Computed values

crystal; symmetry; system; functional; result
SnGe8C; R3m; -; r2SCAN; ΔHf 0.33 eV per atom
ordered Zr0.25Ti0.75N; Cmmm; O at the N position (O_N) (next to 5 Ti and 1 Zr), dopant: O, 6.25%; r2SCAN; "lattice constant a 6.139 Å; cell parameter along the b axis 8.670 Å; c-axis lattice parameter 3.076 Å; mean dopant-site bond length (CN = 6) 2.264 Å; ΔV/V (per-atom volumes) 0.267 %"